Within r²SCAN+rVV10, Nb₂RhSe₆ (niobium rhodium selenide) (C2/m) is found to have a calculated bandgap energy of 0.00 eV.

Within r2SCAN, Na₂YBiS₄ (sodium yttrium bismuth sulfide) (P2/m) is found to have a hole eff. mass (6° from a) of 0.31 m_e, a m*h,b of 1.6 m_e and a hole effective mass at 6° from the normal to the ab plane of 1.7 m_e.